First-principles data

PBE+D4 gives a sheet of GaS an electron affinity of 3.7 eV.
LDA predicts that a nanosheet of PtSSe (180°-twisted bilayer, Se-on-S stacking) (remark: doubtful) has an electron affinity of 5.6 eV.
HSE06@PBE gives a nanosheet of MoTe₂ (bilayer, parallel stacking, Te over Te) an electron affinity of 3.5 eV.
rev-vdW-DF2 gives a sheet of Bi2S3 (two layers, parallel, S over a deeper S) an electron affinity of 5.5 eV.
LDA predicts that a nanosheet of MoSTe (remark: doubtful) has an electron affinity of 4.9 eV.
PBE gives a sheet of ZrS2 (two layers, parallel, S over Zr) an electron affinity of 5.5 eV.
HSE06 gives a nanosheet of WTe₂ (bilayer, parallel stacking, Te over Te) an electron affinity of 3.4 eV.
LDA predicts that a nanosheet of ZrNBr (parallel bilayer, Br-on-N stacking) has an electron affinity of 4.9 eV.
LDA+SOC gives a nanosheet of BSb (parallel bilayer, Sb-on-B stacking) (remark: doubtful) an electron affinity of 4.7 eV.
revPBE+D3(BJ)+SOC gives a sheet of Cd2AsI (two layers, turned 180°, I over a hollow) (remark: doubtful) an electron affinity of 3.9 eV.
PBE gives a nanosheet of WSe₂ (parallel bilayer, Se-on-W stacking) (remark: doubtful) an electron affinity of 3.6 eV.
r²SCAN+rVV10 gives a nanosheet of BiSbSe₂Te (bilayer, one layer rotated by 180°, Se directly above Se) an electron affinity of 4.7 eV.
PBE+D3 gives a nanosheet of BiSbTe₃ (untwisted bilayer, Te over a subsurface Te site of the other layer) (remark: doubtful) an electron affinity of 4.5 eV.
PBE gives a sheet of MoSe2 (two layers, turned 180°, Se over a hollow) an electron affinity of 3.9 eV.
revTPSS gives a sheet of ScSbSe2Te (two layers, turned 180°, Te over Se) (remark: doubtful) an electron affinity of 3.9 eV.
HSE06@PBE predicts that a nanosheet of HgGeSe₂ (remark: doubtful) has an electron affinity of 5.3 eV.
HSE03 gives a nanosheet of SnZnSe₂ (2L, θ = 0°, Se-over-hollow registry) (remark: doubtful) an electron affinity of 5.6 eV.
PBE0@PBE predicts that a sheet of InGaSeTe (two layers, turned 180°, Se over In) (remark: doubtful) has an electron affinity of 4.1 eV.
revTPSS predicts that a sheet of MoSeTe (two layers, parallel, Se over a hollow) (remark: doubtful) has an electron affinity of 3.5 eV.
PBE+D3(BJ) gives a nanosheet of Bi₂Se₃ (180°-twisted bilayer, Se-on-Bi stacking) an electron affinity of 5.0 eV.
PBE+D3(BJ) predicts that a nanosheet of Bi₂Te₃ (untwisted bilayer, Te over a subsurface Te site of the other layer) has an electron affinity of 4.4 eV.
LDA gives a nanosheet of Ge₂SbBiSe₅ (180°-twisted bilayer, Se-on-Sb stacking) (remark: doubtful) an electron affinity of 5.0 eV.
HSE06@PBE predicts that a sheet of In2SeS (two layers, parallel, Se over S) (remark: doubtful) has an electron affinity of 4.6 eV.
optB88-vdW gives a nanosheet of WS₂ (parallel bilayer, S-on-W stacking) (remark: doubtful) an electron affinity of 4.2 eV.
optB86b-vdW gives a nanosheet of InSe (180°-twisted bilayer with Se in the hollow position) an electron affinity of 4.8 eV.
PBE0@PBE gives a nanosheet of Bi₂Se₂Te (180°-twisted bilayer, Se-on-Bi stacking) an electron affinity of 4.3 eV.
PBEsol+D3(BJ) predicts that a nanosheet of AsSbSe₂Te (180°-twisted bilayer, Se-on-Te stacking) (remark: doubtful) has an electron affinity of 4.8 eV.
HSE06 predicts that a nanosheet of MoS₂ (bilayer, parallel stacking, S over S) has an electron affinity of 4.0 eV.
PBE+D3(BJ) predicts that a nanosheet of MoSSe (180°-twisted bilayer, S-on-Mo stacking) (remark: doubtful) has an electron affinity of 3.6 eV.
r²SCAN+rVV10 gives a sheet of Bi2Te2S an electron affinity of 4.5 eV.
HSE06@PBE predicts that a nanosheet of InGaS₂ (180°-twisted bilayer, S-on-In stacking) (remark: doubtful) has an electron affinity of 4.6 eV.
LDA predicts that a nanosheet of BiSbSeTe₂ (parallel bilayer, Te-on-Bi stacking) (remark: doubtful) has an electron affinity of 5.3 eV.